DFT results

Ca3MgNi2 (C2/m) by r2SCAN+rVV10 -> volume 27 Å³ per atom
V4Pd (Fmmm) by DFT (r2SCAN) -> volume 14 Å³ per atom
Y2Ru (I4/mcm) by DFT (r2SCAN) -> volume 24 Å³ per atom
K2PuO2Cl4 (C2/m) by r2SCAN+U -> volume 25 Å³ per atom
NaTl2GaBr4 (P2/m) by r2SCAN+rVV10 -> volume 32 Å³ per atom
Y2InC (P6_3/mmc) by DFT (r2SCAN) -> volume 23 Å³ per atom
Cs3La2NpTe6 (C2/m) by r2SCAN+rVV10 -> volume 42 Å³ per atom
Mn2FeNi9 (P4/mmm) by DFT (r2SCAN) -> volume 11 Å³ per atom